Simulation summary

| Formula | Space group | System | Functional | Ionization potential (semilocal DFT) [eV] | Semi-local DFT electron affinity (EA) [eV] |
|---|---|---|---|---|---|
| YIrS3 | Cmcm, orthorhombic | (130)-oriented surface | r2SCAN meta-GGA | 4.68 | 3.94 |